Simulation summary

Si(111):H with one H per top Si, etch step (*Si)SiBr3 + Br(g) → *Si• + SiBr4(g) (Br• breaking the last Si-Si back bond; once the site has reacted with 2 HBr), 1.15 nm² cell; RPBE//r2SCAN+rVV10 (remark: not checked against measurements; its electronic state is in doubt; the path was followed in a higher electronic state; without the halogen atom's spin-orbit coupling); ΔE from separated reactants to adsorbed products, prior to desorption: -2.67 eV
decomposition of surface-bound SiH2OC(CH3)(CHC(CH3)(O)) to adsorbed acetylacetonate and adsorbed SiH2 on iridium (100), acac: acetylacetonate; RPBE//rev-vdW-DF2 (remark: not checked against measurements); surface reaction energy ΔE, each adsorbate in its own cell: -0.12 eV